Task: estimate the MACE-MPA-0 (machine-learned potential) result for a neutral aluminum vacancy defect (site 1 of 3) in monoclinic ordered In0.5Ga0.125Al0.375P [Pm] (supercell size: 32 atoms, reference: pure elements).
Answer: E_form 3.4 eV